Computed values

PrCo₂B₂ (space group I4/mmm)
functional: r2SCAN meta-GGA
mass density: 7.25 g/cm^3
energy above the convex hull of competing phases: -63 meV/atom
total DOS at the Fermi energy: 0.37 per eV per atom

Rb₂Si₃B₂O₁₀ (space group Fdd2)
functional: r2SCAN meta-GGA
mass density: 3.28 g/cm^3
energy above the convex hull of competing phases: -7 meV/atom
atomization energy per atom: 6.12 eV/atom

WO₃ (space group P2₁/c)
functional: r2SCAN+rVV10
mass density: 7.56 g/cm^3
energy above the convex hull of competing phases: -56 meV/atom
atomization energy per atom: 6.57 eV/atom
experiment: WO3 (triclinic, P-1): density = 7.27 g/cm³ (calculated from X-ray cell, X-ray powder diffraction), cohesive energy = 6.3084 eV per atom (0 K)

Pb₅Sn₄Te₁₀ (space group C2/m)
functional: r2SCAN meta-GGA
mass density: 7.15 g/cm^3
energy above the convex hull of competing phases: 12 meV/atom
atomization energy per atom: 2.99 eV/atom
total DOS at the Fermi energy: 0.03 per eV per atom